When neutral V<sub>Ge</sub> in chalcopyrite ZnGeP<sub>2</sub> (32-atom cell, from the pure elements) is calculated with DFT-PBE, the formation energy is 4.1 eV.
When neutral V<sub>In</sub> in orthorhombic InAlAsSb (space group Pmm2) (32-atom cell, from the pure elements) is calculated with DFT-PBE (remark: doubtful), the formation energy is 2.1 eV.